Computed values

| formula | symmetry | theory | remark | energy of mixing from Rb3BiF6 and K3BiF6 in the R3 structure [meV/atom] |
|---|---|---|---|---|
| KRb2BiF6 | R3 | r2SCAN+D3(BJ) | doubtful: it includes the strain energy of another functional's geometry | 3.809 |